compound  space group  case  theory  remark  result
AgAlSiSe4  I-4  interstitial H  r²SCAN+rVV10 with HSE06 band edges  -  (−/+) CTL above the VBM 1.47 eV; (−/+) CTL below the CBM 1.47 eV
Cu2Ga2Te3S  C2  Ga_Cu  HSE  further charges may be stable  (0/2+) CTL above the VBM 0.79 eV; (0/2+) CTL below the CBM 0.69 eV
BaPbF6  R-3  F_i  HSE  -  (0/+) CTL above the VBM 1.47 eV; (0/+) CTL below the CBM 3.90 eV; (−/0) CTL above the VBM 2.35 eV; (−/0) CTL below the CBM 3.01 eV
Mg4Nb2O9  P-3c1  interstitial Mg  r²SCAN with HSE06 band edges  further charges may be stable  (+/2+) CTL above the VBM 4.21 eV; (+/2+) CTL below the CBM 1.06 eV; (0/+) CTL above the VBM 4.39 eV; (0/+) CTL below the CBM 0.88 eV
HfZrO4  Pc  V_O-W_Hf complex, alloy in an ordered configuration  PBE0  some electrons of W_Hf–v_O(-3) may be the host's own  (3−/2−) CTL above the VBM 5.33 eV
Y2S3  Pnma  Hf_Y, 4c position, (x, y, z) = (0.01, 0.25, 0.19)  HSE  -  (0/+) CTL above the VBM 1.43 eV; (0/+) CTL below the CBM 0.02 eV
La3AlO6  Cmc21  Al on La's site, site 8b at 0.19 0.39 0.04  r²SCAN with HSE06 band edges  -  (0/2+) CTL above the VBM 1.34 eV; (0/2+) CTL below the CBM 4.46 eV; (−/0) CTL above the VBM 4.76 eV; (−/0) CTL below the CBM 1.04 eV; (2−/−) CTL above the VBM 4.92 eV; (2−/−) CTL below the CBM 0.88 eV
HfZr3O8  P1  Zr vacancy, site 1a at 0.0 0.5 0.56  r²SCAN with HSE06 band edges  -  (0/+) CTL above the VBM 0.88 eV; (0/+) CTL below the CBM 4.66 eV; (−/0) CTL above the VBM 1.51 eV; (−/0) CTL below the CBM 4.03 eV; (2−/−) CTL above the VBM 1.72 eV; (2−/−) CTL below the CBM 3.82 eV